Simulation summary

Ba4ZnAl (space group P4/mmm), neutral Al-on-Zn antisite, 24-atom cell, from the pure elements
functional: r²SCAN+rVV10+SOC
defect formation energy: 0.02 eV